Computed values

compound, space group, system, functional, remark, result
In3AlPAs3, Pm, -, SCAN, doubtful: it includes the strain energy of another functional's geometry, ΔH_f -0.4 eV per atom
SnSiGe2, I-42d, under biaxial strain of -3% in the (001) plane, SCAN, -, computed E_g^dir 0.850 eV
CuAgI2, P-4m2, -, DFT (PBE), doubtful: it includes the strain energy of another functional's geometry, ΔH_f -0.3 eV per atom
NbMoCN, P3m1, under biaxial strain of +1.2% in the (0001) plane, AM05, -, density of states within about 0.2 eV of the Fermi energy 0.332 states/eV per atom; strain energy E_s 6.034 meV/atom; mean in-plane stress (negative in compression) 7.658 GPa
NbCo2Ni, Pmm2, -, DFT (PBE), -, magnetic moment 0.6 μ_B/atom
TiMoGe2Si2, F222, -, DFT (PBE), -, ΔH_f -0.3 eV per atom
CsLiI2, P-3m1, -, DFT (r2SCAN), -, ΔH_f -1.6 eV per atom
HgBi2TiO6, P4mm, -, PBE+D3(BJ), -, ΔH_f -1.6 eV per atom
body-centered tetragonal indium metal, -, under biaxial strain of +2.4% in the (001) plane, PBE+D3(BJ), -, density of states within about 0.2 eV of the Fermi energy 0.462 states/eV per atom; average band velocity magnitude at E_F 14.60 10⁵ m/s; mean in-plane stress (negative in compression) 1.055 GPa
Pb2SnTiO6, P4mm, -, DFT (PBE), -, directionally averaged hole effective mass (harmonic mean) 0.567 m0
CoAl, P63/mmc, -, DFT (PBEsol), -, magnetic moment 0.3 μ_B/atom
TmLa, P-6m2, -, DFT (PBE), -, cell parameter a 3.731 Å; c 5.975 Å; theoretical density 7.095 g/cm3; average nearest-neighbor distance 3.683 Å
Sc2In3AlN6, Fmmm, "Fmmm-ordered, unlike-pair fraction 50%", DFT (r2SCAN), -, mean atomic volume 12 Å³/atom
FeRuP, Amm2, -, MACE-MPA-0 (machine-learned potential), without LO-TO splitting, highest optical phonon frequency at Γ 420 cm^-1
wurtzite zinc monoselenide, P63mc, -, DFT (PBE), -, lowest zone-centre optic mode frequency (negative when imaginary) 50.91 cm^-1
CoNi3Si4, Pm, -, DFT (r2SCAN), -, density of states within about 0.2 eV of the Fermi energy 0.247 states/eV per atom